Calculated properties

Q: What does PBE0-D3(BJ) on a saddle from the learned potential OrbMol-v2 give for the gas-phase insertion Ru(CH3)Cp(CO)2 + SiCl2 → Ru(SiCl2CH3)Cp(CO)2 (remark: not checked against measurements; DFT didn't confirm this saddle)?
A: The singlet TS electronic energy with respect to the isolated reactants is 63.4 kJ/mol.

Q: What does rev-vdW-DF2//r2SCAN+rVV10 give for a neutral S atom on Si's site in biaxially strained H-covered Si(001)-(2×1), ε = +3.0% (in-plane supercell area 2.51 nm²) (remark: r2SCAN+rVV10 missed its lab check; may include the trapping of the dopant's carrier; the dopant has lost some of that site's bonds)?
A: The E<sub>seg</sub>, 9th → 6th layer (negative if favorable) is 0.01 eV.

Q: What does DD-PBE0 give for interstitial H in amorphous In2O3 (in cells of 150 atoms) (simulation cell of 150 atoms, sample ID 2) (remark: a learned potential made the glass; the activation energy is too high, to judge by measurements on In-Ga-Zn oxides)?
A: The long-range migration barrier from the lowest-energy site, charge state +1 is 1.43 eV.

Q: What does harmonic transition-state theory on rev-vdW-DF2 give for the reaction SiI3N(C(CH3)(NCH3))(CH3)* → Me-amd* + SiI3* on Ni/Si-terminated NiSi(010) (axes b < a < c) (Me-amd: N,N'-dimethylacetamidinate) (remark: this method missed its lab check on barriers; the path may rise further; only an estimate, as no saddle converged; further bonds break past the saddle)?
A: The log10 of the reactive sticking coefficient at 300 °C is 0.0.

Q: What does HSE06 on r2SCAN geometries give for an O atom (bonded to 3 In and 1 Zn; 2.70 Å from the defect) at two interstitial H from a split H2 (charge 0; as one H on metal and a hydroxyl; the metals nearest to either H are In at 1.8 Å, In at 2.6 Å, In at 2.6 Å, In at 2.6 Å and In at 2.7 Å) in amorphous InGaZnO_x (In/Ga/Zn molar ratio 4/1/1) (remark: such values missed their lab check; a learned potential made the glass)?
A: The ¹⁷O C_Q is -3.48 MHz.

Q: What does RPBE//rev-vdW-DF2 give for CH<sub>3</sub>CH<sub>2</sub>I on Cl-precovered Ru(0001) (5.9 Cl/nm²) (slab cell with a surface area of 1.02 nm²) (remark: the same calculation in rev-vdW-DF2 missed its lab check on clean surfaces)?
A: The E<sub>ads</sub> (negative if bound) is -0.15 eV and the coverage-induced change in adsorption energy from the clean surface (positive if weaker) is 0.29 eV.

Q: What does r²SCAN give for a complex of the sulfur vacancy and the hydrogen interstitial (V<sub>S</sub>–H<sub>i</sub>) in 2H-moly disulfide (2H polytype, at the measured lattice, charge -1, C3v symmetry, atom: the defect's H, with 3 Mo and 1 S as neighbours)?
A: The single-atom spring constant k<sub>max</sub> along the stiffest direction with all other atoms clamped is 4.61 eV/Å², the self-force constant along the middle principal axis with the rest of the lattice frozen is 1.09 eV/Å², the on-site IFC (softest axis, other atoms fixed) is 1.05 eV/Å² and the ΔZPE (H − D, harmonic approximation) is 40 meV.

Q: What does LAK on r2SCAN geometries give for bulk AlSb (F-43m) in which Ge substitutes for 6.25% of the Sb (N_Ge = 1.1×10²¹ cm⁻³) (without spin-orbit coupling, r2SCAN+rVV10 cell size and shape kept as before doping, periodically spaced neutral dopants) (remark: not checked against measurements)?
A: The L-valley energy relative to the conduction band minimum in the undoped host is 0.216 eV, the Δ(E<sub>L</sub> − E<sub>c</sub>) of the L conduction valley on doping is -0.016 eV, the E<sub>c</sub>(Γ) − E<sub>CBM</sub> in the undoped host is 0.705 eV and the dopant-induced change in the offset of the zone-center conduction valley from the band edge is -0.056 eV.

Q: What does BEEF-vdW on rev-vdW-DF2 geometries give for an ordered monolayer of the phosphonic acid C7H9O3P (R-PO(OH)2 → RPO3H* + H*, R = benzyl, H* on a surface anion) on bare rutile TiO2(110) (5.23 molecules per nm², 2 per cell) (remark: not checked against measurements; sensitive to the slab's thickness; not every molecule is bonded to the surface; protons moved, so the layer isn't quite the equation's product)?
A: The reaction energy per molecule relative to the uncoated surface and gas-phase molecules (negative = favorable) is -1.21 eV.

Task: estimate the harmonic transition-state theory on RPBE//rev-vdW-DF2 result for SiHCl<sub>3</sub>* → SiHCl<sub>2</sub>* + Cl* on CoSi(100) (Co/Si-terminated) with 0.6 nm⁻² of preadsorbed 1,4-diisopropyl-1,4-diazabutadiene (1.56 nm² cell, iPr-dad: 1,4-diisopropyl-1,4-diazabutadiene).
Answer: decadic logarithm of the forward rate coefficient in s⁻¹ at 200 °C 6.7, decadic logarithm of the forward rate coefficient in s⁻¹ at 300 °C 7.8, decadic logarithm of the forward rate coefficient in s⁻¹ at 400 °C 8.6, base-10 logarithm of the per-site reverse rate constant in s⁻¹ at 300 °C and unit coverages 7.3 and log10 of the reactive sticking probability at 300 °C, assuming no blocking by the layer -4.3

Q: What does HSE give for a complex of barium substituting for hafnium and the hydrogen interstitial (Ba<sub>Hf</sub>–H<sub>i</sub>) in baddeleyite-type hafnium(IV) oxide (N↑ − N↓ equivalent to 0 μB at q = +1 and 1 μB at q = 0) (remark: one charge is never the lowest (negative U))?
A: The (+/0) level relative to the valence band maximum is 1.48 eV and the (+/0) level's depth below the conduction band minimum is 4.24 eV.

Task: estimate the r²SCAN result for Bi at the coincidence interface of Cu(111) with Ta-terminated WC-type TaN(0001) (most stable interstitial site that displaces no host atom, one solute atom per 0.66 nm², matched at 4:3 surface cells, rotated by 30°, TaN strained by -0.6% and -0.6%) (remark: not checked against measurements; an idealized interface, with no sites tried inside the TaN).
Answer: dopant or impurity segregation energy, bulk Cu substitutional site as zero (negative if trapped) 1.33 eV

Q: What does GGA-PBEsol give for random substitution of tantalum by copper in cubic tantalum(IV) carbide (Fm-3m) (concentration 24% on the tantalum sublattice, 12.0 per 100 sites overall) (remark: not fully relaxed)?
A: The minimum Cu–Cu nearest-neighbor distance is 2.67 Å, the minimum Cu–Ta nearest-neighbor distance is 2.76 Å, the minimum Cu–C nearest-neighbor distance is 1.95 Å, the minimum Ta–Ta nearest-neighbor distance is 3.00 Å, the minimum Ta–C nearest-neighbor distance is 2.05 Å and the minimum C–C nearest-neighbor distance is 2.32 Å.

Q: What does ωB97M-V//ωB97X-D3(BJ) give for the gas-phase oxidative addition Rh(C<sub>2</sub>H<sub>4</sub>)<sub>2</sub>(acac) + CH<sub>4</sub> -> RhH(C<sub>2</sub>H<sub>4</sub>)<sub>2</sub>(acac)(CH<sub>3</sub>) (acac = acetylacetonate) (acac: acetylacetonate) (remark: this method missed its lab check on transition metals' reaction enthalpies; a species has a lower, rearranged form)?
A: The ΔH<sub>r</sub>(T = 298 K) is 106.4 kJ/mol, the ΔG<sub>rxn</sub> (100 °C, 1 bar) is 151.4 kJ/mol, the ΔG<sub>rxn</sub> (200 °C, 1 bar) is 163.6 kJ/mol, the ΔG<sub>rxn</sub> (300 °C, 1 bar) is 175.7 kJ/mol and the ΔG<sub>rxn</sub> (400 °C, 1 bar) is 187.6 kJ/mol.

Q: What does dielectric-dependent range-separated hybrid r2SCAN give for an adatom of Cl on the Se face on free-standing monolayer WSSe (Janus 2H) (remark: a charge is only barely stable)?
A: The most stable charge state for E<sub>F</sub> at midgap is -1 e, the highest stable charge state is 1 e and the smallest stable q (signed) is -1 e.

Q: What does LDA give for layered hexagonal phase of AlN containing calcium at 8.33% and zirconium at 8.33% of the cation sites, constrained to stay flat (epitaxially strained to the (0001) plane of the wurtzite phase at -1% biaxial strain, single Al<sub>40</sub>Ca<sub>4</sub>Zr<sub>4</sub>N<sub>48</sub> SQS) (remark: not checked against measurements)?
A: The a-axis lattice parameter is 3.157 Å and the cell parameter c is 4.546 Å.